Computed values

Compound  Symmetry  Case  Theory  Remark  Result
HfSiO4 in the amorphous state  -  reaction Si-O + NH3 → Si-NH2 + H-O of one molecule with one Si-O bond, for one 1.59 Å Si–O bond chosen for a low-energy transition state, attacked Si bonded to 4 O, leaving O bonded to 1 Si and 1 Hf with a bond angle of 117°  PBE0-D3(BJ) on r2SCAN+rVV10 geometries  barely checked against measurements; a learned potential made the glass; other bonds change too; probably about 0.2 eV too low, to judge by coupled cluster on molecules; the search is unsure in glasses with a metal; includes the molecule's move from another atom, where it may react more easily; the attacked bond doesn't fully break  activation barrier ΔE‡ referenced to the molecule's most stable precursor state at the bond 1.68 eV
pristine a-Al2O3 after substitution of S for 5.4 O/nm²  -  1.11 nm² slab cell  r2SCAN+rVV10  a rebuilt layer, which a real surface needn't reach; one patch of a glass that a learned potential made  vacuum potential energy step change from the unmodified surface, relative to the deep-slab potential 1.23 eV
OsAl  Pm-3m  dissolved Na, rich limits set by the pure elements or spontaneous vacancies, ignoring other compounds  RPBE on r2SCAN geometries  the same calculation in r2SCAN missed its lab check; this route is in doubt  activation energy for Os-vacancy-mediated diffusion at equilibrium under Os-rich conditions, referenced to the most stable site 3.68 eV; activation energy for Al-vacancy-mediated diffusion at equilibrium under Os-rich conditions, referenced to the most stable site 6.36 eV; activation energy for Os-vacancy-mediated diffusion at equilibrium under Al-rich conditions, referenced to the most stable site 2.95 eV; activation energy for Al-vacancy-mediated diffusion at equilibrium under Al-rich conditions, referenced to the most stable site 8.53 eV
amorphous gallium zinc oxide with an atomic Ga:Zn ratio of 5:1  -  O atom (bonded to 1 Ga and 2 Zn; 3.55 Å from the defect) at an O vacancy (charge 0; the missing O was bonded to 3 Ga; nearest metals Ga at 1.5 Å, Ga at 1.6 Å, Ga at 2.3 Å, Ga at 3.4 Å and Ga at 3.4 Å)  LAK on r2SCAN geometries  such values missed their lab check; a learned potential made the glass  oxygen-17 quadrupolar coupling C_Q 4.77 MHz
diffusion of the pair of substitutional Mn and a vacancy on Al sites in bulk CsCl-type IrAl  -  -  RPBE  not checked against measurements  diffusion barrier 2.79 eV
β-Si3N4(10-10) with 4.5 NH2 and 4.5 NH per nm²  -  band of the N-H stretch of weakly hydrogen-bonded NH bonded to Hf and Si (one mode per cell) at the reacting site after the step N-H* + Hf(NMe2)4 → N-Hf(NMe2)3* + HNMe2, 1.3 nm² cell  r2SCAN+rVV10  not checked against measurements; the product may have lower forms  IR intensity per cell with the field normal to the surface 0.4 km/mol
hydroxylated wurtzite ZnO(0001), with 5.6 bridging OH per nm²  -  ordered monolayer of the silanetriol C8H20O3Si (O-H* + R-Si(OH)3 → O-Si(OH)2R* + H2O, R = octyl), 3.7 molecules per nm², 2 per cell  rev-vdW-DF2  the polar slab has an unscreened field; the silanes aren't cross-linked; protons moved, so the layer isn't quite the equation's product; includes a rearrangement of the surface  count of tail torsion angles in the gauche state 0 per cell; average number of bonds to the surface 2.5 per molecule; mean molecule–substrate silicon–oxygen bond distance 1.68 angstrom; mean molecule–substrate oxygen–zinc bond distance 2.01 angstrom
clean (100) facet of the cubic polymorph of TaN (distorted structure)  -  surface Ta atom (bonded to 5 N, and to Ga of the adsorbate; 0.7 Å below the adsorbate-free surface's top heavy atom) beside reacted GaCl3 (split into Cl2Ga (on Ta) and Cl (on Ta)), at a coverage of 0.65/nm²  PBEsol ΔSCF on r2SCAN+rVV10 geometries  its lab check passed, but had no case like this; the thin slab distorts; the surface is metastable, as it has a lower form; the slab is probably too thin, so it may be 0.4 eV off; its calibration, in a metal, may not carry over; other products may be lower  Ta 4f7/2 binding energy (referenced to the Fermi level, calibrated to one measured line) 23.52 eV